First-principles data

| crystal | symmetry | system | theory | remark | result | experiment |
|---|---|---|---|---|---|---|
| B3NPAs | Cm, #8 | - | DFT-PBEsol | - | shortest center-to-vertex distance in the As coordination polyhedron 1.921 Å; longest As bond length in the first coordination shell 2.084 Å | - |
| ordered Ta0.5Nb0.5Sb | Imm2, #44 | - | revPBE | - | formation energy from the elements 0.0 eV atom⁻¹ | - |
| WSSe | - | sheet, +1% biaxial strain in its plane | DFT-r2SCAN | doubtful | valence band maximum below the vacuum level 5.9 eV | - |
| NbW4MoC6 | P-6m2 | -3% biaxial strain in the (0001) plane, other dimensions held | DFT-PBEsol | - | calculated energy gap 0.0 eV | - |
| HfWTi2Si4 | Pm | +3% biaxial strain in the (001) plane | DFT-PBEsol | - | density of states N(E) averaged over approximately E_F ± 0.2 eV 0.637 states/eV per atom; E(ε) − E(0) 23.36 meV/atom; average in-plane normal stress (+ tensile, − compressive) 8.062 GPa | - |
| RhV9Ca | P63/mmc, #194 | - | DFT-PBE | - | largest local magnetic moment (spin contribution) 0.000 Bohr magnetons | - |
| ordered GeS0.5Se0.5 | P21/c, #14 | - | r2SCAN+rVV10 | - | D_calc 4.726 g/cc; mean nearest-neighbour distance 2.458 Å; cell length a 7.407 Å; lattice constant b 4.485 Å; c-axis lattice parameter 10.84 Å; conventional unit-cell parameter β 90.09 degrees | - |
| face-centered cubic Ir | - | - | DFT-r2SCAN | - | B_0 379 GPa | bulk modulus 360 GPa (fcc, powder, 298 K, XRD compression EoS fit) |